Computed values

compound	space group	case	theory	remark	result
hydrogen-passivated germanium (001) surface with 2×1 periodicity	-	reaction H* + H* → H2(g) (recombinative desorption) at the two atoms of one dimer (Ge-H and Ge-H), slab model with a 2.56 nm² lateral cell	r2SCAN+rVV10	-	d(H–H) at the TS (bond formed) 0.95 Å; TS bond length of the shorter of the two Ge–H bonds that are cleaved 1.84 Å; TS bond length of the longer of the two Ge–H bonds that are cleaved 1.96 Å; lower bound on the TS imaginary frequency 894 cm⁻¹
pristine copper (111) substrate	-	surface Cu atom (bonded to 9 Cu, and to Br of the adsorbate; level with the adsorbate-free surface's top heavy atom; one of 3 alike) beside adsorbed atomic Br, θ = 1.14 nm⁻²	r2SCAN on r2SCAN+rVV10 geometries	-	ground-state Bader charge of Cu 0.10 e; final-state Bader charge of Cu, including the core-hole charge 0.60 e
interstitial O in amorphous Ga-Zn oxide (Ga:Zn = 5:1)	-	at a site where it rests at charge 0 as a peroxide ion, with O bonded to Ga at 1.90 Å, Ga at 2.23 Å, Zn at 2.36 Å, and O bonded to Ga at 1.96 Å, Ga at 2.08 Å	HSE06 (relaxed in HSE06)	a learned potential made the glass; not checked against measurements, and a related check on crystals missed; one site in one model	(-/0) CTL below the CBM 1.47 eV; (2-/-) CTL below the CBM 2.19 eV; (2-/0) CTL above the VBM 1.83 eV; (-/0) CTL above the VBM 2.19 eV; (2-/-) CTL above the VBM 1.47 eV
α-Al2O3	R-3c	Co on Al's site	DFT-r2SCAN	-	Co site-projected magnetic moment inside the PAW augmentation sphere, defect charge +1 0.91 μ_B; Co site-projected magnetic moment inside the PAW augmentation sphere, defect charge -1 2.65 μ_B; Co site-projected magnetic moment inside the PAW augmentation sphere, defect charge -2 1.88 μ_B